Q: What does a mean-field microkinetic model on rev-vdW-DF2 (worse than guessing on published processes) give for thermal ALD of Rh on Rh(111) from Rh(MeCp)(chd), then NH3, then H2 (doses: 10 Pa for 2 s then 100 Pa for 10 s then 100 Pa for 10 s, with 5 s purges, chd: 1,3-cyclohexadiene) (remark: this model missed its lab check; the model has no sink for the precursor's carbon, so any that stays limits growth; no growth of Rh, with solid C favoured; that may be false, as this functional puts deposition too far uphill)?
A: The net Rh growth per cycle (100 °C) is 0.00 atoms/nm², the net Rh growth per cycle (200 °C) is 0.00 atoms/nm² and the net Rh growth per cycle (300 °C) is 0.14 atoms/nm².